Simulation summary

polar orthorhombic hafnia (space group Pca2₁), C–vacancy defect pair (C_O–V_O), charge -1, spin 1/2, on the O site with 3 Hf at a mean 2.10 Å and the O site with 4 Hf at a mean 2.18 Å, about C1 symmetry, nucleus: Hf with 5 O at 2.09 to 2.22 Å and 1 C at 2.10 Å, 3.91 Å from the atom with the most spin by HSE06 (remark: hardly checked against measurements for such a metal; this charge is never the stable one; the electron may be partly the host's own; the orbital term is left out, and may be large; the isotropic part lacks core polarization) => ¹⁷⁷Hf isotropic hyperfine parameter a_iso 22.3 MHz, ¹⁷⁷Hf dipolar HFC A_dip (A∥ = A_iso + 2A_dip) 5.52 MHz